Calculated properties

## ThPd2Si2 (I4/mmm), (103) surface
RPBE results
H adsorption energy (RPBE): -0.26 eV
RPBE Ead(CO): -1.04 eV
difference in adsorption energy (H minus CO) calculated with the RPBE functional: 0.77 eV

## C: diamond with 1 S, 2 Si and 1 H added, and 3 C removed, in charge state −1, structure 7b1e15
PBEsol results
E_rel (start = 0): -7.52 eV

## BaNaHTe (P-6m2)
r2SCAN+rVV10 results
net magnetic moment μ: 0.00 μB/atom

## Te impurity in 1.9-µm-thick silicon with a doping concentration of 2 × 10¹⁴ cm⁻³
drift-diffusion with capture rates from HSE06-corrected PBE levels and PBE couplings results
log10(J_dark): -18.7 A/cm²

## Tl2KO2F3 (Cmcm)
DFT-PBE results
average volume per atom: 18.1 Å3/atom

## YNa3Br6 (P21/c)
r2SCAN+rVV10 results
formation energy per atom: -1.93 eV per atom

## Ba2BH4P (R3m)
DFT-r2SCAN results
calculated VBM–CBM gap: 1.33 eV

## PdBaP(110) surface (P213)
DFT-r2SCAN results
WF: 1.94 eV